Calculated properties

tricopper silicide (I4/mmm) | DFT (r2SCAN) | interband ε2 (3 eV) 9.8 | interband ε2 (5 eV) 8.2
Sr3Fe2O4Cl2 (I4/mmm) | r2SCAN+U | bulk modulus 75 GPa
LuAu3Al7 (R-3c) | DFT (r2SCAN) | nearest neighbours (Au–Al) 2.57 Å | nearest neighbours (Lu–Au) 3.21 Å
Li11TiP5 (Cm) | r2SCAN shifted to the HSE06 gap | calculated onset above band gap 0.45 eV | onset of direct absorption at 10 per μm 2.16 eV | direct absorption at 589 nm 6.9 per μm | efficiency of an ideal solar cell 0.5 μm thick by direct absorption 19.3 %
Zr4RhPd (P4/mmm) | DFT (r2SCAN) | mean Bader charge (Rh) -1.70 e | mean Bader charge (Pd) -1.52 e
CsK2AcI6 (R3) | r2SCAN+rVV10 | mean Bader charge (Cs) 0.84 e | mean Bader charge (K) 0.83 e | mean Bader charge (Ac) 2.07 e | mean Bader charge (I) -0.76 e
Sr2Pd3PtSb4 (P-4m2) | DFT (r2SCAN) | formation energy -0.83 eV/atom
SrTe3S6 (Cmc21) | r2SCAN+rVV10 | electron mass (along a) 0.36 m_e | electron mass (along c) 0.47 m_e | electron mass (along b) 1.8 m_e
Ra2AcUO6 (Fm-3m) | hybrid DFT (HSE06) | calculated least direct gap 3.39 eV
KLaSiSe4 (P21) | r2SCAN+rVV10 | field gradient Vzz (K) 0.83 ×10²¹ V/m² | field gradient's asymmetry (K) 0.41 | quadrupole coupling size (K) 1.21 MHz | highest NQR line (K) 0.623 MHz | field gradient Vzz (La) -6.96 ×10²¹ V/m² | field gradient's asymmetry (La) 0.64
Zr2O(AsO4)2 (C2/m) | r2SCAN shifted to the HSE06 gap | onset of direct absorption at 1 per μm 6.58 eV | calculated onset above band gap 0.22 eV | onset of direct absorption at 10 per μm 6.72 eV | direct absorption at 589 nm 0.00 per μm | efficiency of an ideal solar cell 0.5 μm thick by direct absorption 0.0 %
HfIrPtCu (Pmmm) | DFT (r2SCAN) | quadrupole coupling size (Cu) 13.8 MHz | highest NQR line (Cu) 6.99 MHz
Na2Ag2NpS4 (C2/m) | DFT (r2SCAN) | electron mass (along b) 3.9 m_e | electron mass (normal to the bc plane) 7.0 m_e | electron mass (along c) 12 m_e
ZrSn2Br8 (C2/m), 119Sn Mössbauer effect | r2SCAN+rVV10 | isomer shift against CaSnO3 or SnO2 (Sn) 4.02 mm/s | quadrupole splitting (Sn) 1.22 mm/s | field gradient Vzz (Sn) -13.1 ×10²¹ V/m² | field gradient's asymmetry (Sn) 0.88
Ca2Pt3GaGe4 (P-4m2) | DFT (r2SCAN) | states at the Fermi level 0.39 per eV per atom
Cs3CeF7 (Cm) | DFT (r2SCAN) | formation energy -3.50 eV/atom
BaZn2In9 (P6/mmm) | DFT (r2SCAN) | absorption of a small sphere in water (400 to 700 nm) 7.1 μm²/μm³ | absorption of a small sphere in water (700 to 1350 nm) 2.1 μm²/μm³
Pt2Bi2Te (P21/m) | r2SCAN+rVV10 | states at Fermi level with spin-orbit coupling 0.52 per eV per atom
CaMn6Ge6 (P6/mmm) | DFT (r2SCAN) | interband ε2 (0.5 eV) 58 | interband ε2 (0.75 eV) 32 | interband ε2 (1 eV) 21 | interband ε2 (1.25 eV) 19 | interband ε2 (1.5 eV) 20 | interband ε2 (2 eV) 23
YSc2Sn (P4/mmm) | DFT (r2SCAN) | states at the Fermi level 0.64 per eV per atom
Mg3In (Pmmm) | DFT (r2SCAN) | calculated band gap 0.00 eV [measured: Mg3In (AuCu3 type, Pm-3m): band gap = 0 eV (a metal, no gap)]
Y2Ir4GaGe3 (P-4m2) | DFT (r2SCAN) | interband ε2 (0.5 eV) 45 | interband ε2 (0.75 eV) 33 | interband ε2 (1 eV) 37 | interband ε2 (1.25 eV) 20 | interband ε2 (1.5 eV) 22 | interband ε2 (2 eV) 15
Rh3PdAl4 (P4/mmm) | DFT (r2SCAN) | interband ε2 (0.5 eV) 47 | interband ε2 (0.75 eV) 50 | interband ε2 (1 eV) 34 | interband ε2 (1.25 eV) 19 | interband ε2 (1.5 eV) 15 | interband ε2 (2 eV) 11
C23H32O6 (P1) | r2SCAN+rVV10 | energy above hull 134 meV/atom | cohesive energy 4.70 eV/atom | density 1.40 g/cm³